Calculations on nickel chromate [Cmcm] (biaxially strained by +1.6% in the (001) plane) with DFT-PBE yield a largest spin moment on one atom of 1.515 μB.